C10H16Cl2N4O8 (space group P-1) by r²SCAN+rVV10 => band-gap shift per unit pressure -29.9 meV/GPa, calculated band-gap deformation potential dE_g/d ln V 0.49 eV, calculated dE_g^dir/d ln V 0.39 eV, bulk modulus of elasticity 16.3 GPa
Ba8RhPd2Pt (space group Cmmm) by r2SCAN => CIE L* 69, redness (a*) 7, CIELAB b* 5, colour coordinate C* (CIELAB) 9
SrIr4In2Ge4 (space group I-42m) by r2SCAN => conduction-band effective mass parallel to the ab plane 0.78 m_0, electron effective mass along c 1.6 m_0
TbMn6Sn6 (space group P6/mmm) by r2SCAN => E_form -0.19 eV atom⁻¹
Pd2ZrO6 (space group P-31m) by r2SCAN => electron effective mass m* 1.10 m_0
SrP2O6 (space group P2_1/c) by r2SCAN => hole band mass in a direction inclined at 5° to [001] 10 m_0, b-axis hole mass mh,b 11 m_0, effective mass of holes at 5° to the bc-plane normal 27 m_0
Tl5PaSe5 (space group C2/m) by r²SCAN+rVV10 => principal EFG component Vzz at the Pa site 34.8 ×10²¹ V/m², asymmetry parameter η of the Pa EFG tensor 0.25
In2AsSe (space group P4/mmm) by r2SCAN => average interband contribution to Im(ε) in the 800–2500 nm range 3.4